CuNiO2 [C2/m], +1% biaxial strain in the (001) plane
functional: r²SCAN+rVV10
remark: doubtful
average volume per atom: 9.5 Å³ per atom

Rb2SrCdAs2 [P-4m2]
functional: PET-MAD-S 1.6 (machine-learned potential)
compression modulus: 24 GPa

NaBiTe2 [R3m], on the lattice of InBiTe2
functional: WC
computed min. direct gap: 1.196 eV

Au<sub>2</sub>Nb [I4/mmm]
functional: optB88-vdW
remark: without LO-TO splitting
ω<sub>max</sub>(Γ): 185 1/cm

AlB2-type CrB2 [P6/mmm]
functional: SOGGA
computed bandgap: 0.00 eV
measured: band gap = 0 eV (a metal, no gap)

AlY<sub>2</sub>N<sub>3</sub> [Immm], biaxially strained by +0.8% in the (010) plane
functional: TASK
computed min. direct gap: 2.122 eV

ordered ZnSn<sub>0.5</sub>Si<sub>0.5</sub>N<sub>2</sub> [I-4], biaxially strained by -2% in the (001) plane
functional: HSE
computed bandgap: 2.89 eV

9R-zinc(II) sulfide
functional: HSE
computed bandgap: 3.43 eV
measured: ZnS (β (cubic)): band gap = 3.6 eV (direct)

Au<sub>4</sub>MnHf [P4/mmm]
functional: HSE
wavenumber of the lowest-lying optical phonon at the Brillouin zone centre (negative if imaginary): 61.46 1/cm

Y3As2Bi [P-3m1], +1.6% biaxial strain in the (0001) plane
functional: HSE
wavenumber of the lowest-lying optical phonon at the Brillouin zone centre (negative if imaginary): 81.98 1/cm

AuNaK<sub>2</sub>F<sub>6</sub> [Fm-3m]
functional: WC
remark: doubtful: a missing or small moment may come from starting with too little spin, or none
computed bandgap: 0.00 eV

Pt2CuB [P-3m1]
functional: GGA-PBEsol
elastic modulus C<sub>13</sub>: 195.5 GPa
elastic modulus C<sub>33</sub>: 228.6 GPa
elastic modulus C<sub>44</sub>: 107.2 GPa
polarization-averaged intraband plasma energy: 5.271 eV
ab-plane unscreened plasma frequency: 4.673 eV
bare c-axis plasma frequency ω<sub>p</sub>,c: 6.299 eV

ordered WSi<sub>0.5</sub>Ge<sub>0.5</sub> [Pmmm]
functional: TPSS
DOS within ~0.2 eV of E<sub>F</sub>: 0.660 states/eV per atom
average band velocity magnitude at E<sub>F</sub>: 6.458 10⁵ m/s

Ni2AuAg3 [P4/mmm]
functional: MACE-MPA-0 (machine-learned potential)
VRH shear modulus G: 36.77 GPa
VRH-averaged elastic modulus E: 99.33 GPa
elastic modulus C<sub>11</sub>: 181.0 GPa
elastic modulus C<sub>12</sub>: 64.71 GPa
elastic modulus C<sub>13</sub>: 96.20 GPa
elastic modulus C<sub>33</sub>: 125.9 GPa

SnIrTe [P2<sub>1</sub>/c], biaxially strained by -4.5% in the (001) plane
functional: GGA-PBEsol
⟨σ<sub>∥</sub>⟩ (tension positive): -13.36 GPa

ordered Ba<sub>0.5</sub>Ca<sub>1.5</sub>BeN<sub>2</sub> [Amm2]
functional: HSE
average volume per atom: 16.1 Å³ per atom

CsNbCl<sub>6</sub> (caesium hexachloroniobate(V)) [R-3], at 8 GPa
functional: HSE
computed min. direct gap: 3.279 eV

ReLi<sub>2</sub>Cl<sub>6</sub> [R-3]
functional: r²SCAN+rVV10
average volume per atom: 21.2 Å³ per atom

ordered Sn<sub>0.5</sub>Ge<sub>0.5</sub>O<sub>2</sub> [I-4m2], at 10 GPa
functional: rigid-ion Morse (force field)
average volume per atom: 11.2 Å³ per atom

zinc-blende CdS [F-43m], +0.5% biaxial strain in the (110) plane
functional: WC
strain energy per atom: 0.285 meV/atom
⟨σ<sub>∥</sub>⟩ (tension positive): 0.454 GPa

InAl2AsSb2 [P3m1]
functional: r²SCAN
D<sub>calc</sub>: 4.646 g/cm3
average nearest-neighbor distance ⟨d<sub>NN</sub>⟩: 2.634 angstrom
unit-cell edge length a: 4.336 angstrom
c-axis length: 10.70 angstrom
Al-site bond length averaged over the 4 nearest neighbours: 2.637 angstrom

ZnLiHf [P-6m2]
functional: HSE
DOS within ~0.2 eV of E<sub>F</sub>: 0.494 states/eV per atom
average band velocity magnitude at E<sub>F</sub>: 4.288 10⁵ m/s

BaCo2F6 [P-31m], +2.4% uniaxial strain along [11-20]
functional: GGA-PBEsol
remark: without LO-TO splitting
ω<sub>max</sub>(Γ): 442 1/cm

CuAu3Sn4Sb4 [P-43m]
functional: AM05
average volume per atom: 24.7 Å³ per atom